Computed values

With PBEsol, we obtain for Li replacing C (LiC) in 4H-SiC (P6$_3$mc) (4H, Li_C(k), q = +1, Li atom relaxed off-site, akin to an Li_i–vacancy complex) (remark: from a small supercell, whose images affect the defect strongly) a Li–Si distance (7th nearest Si among the neighbors of Li and of its original site) of 3.49 angstrom.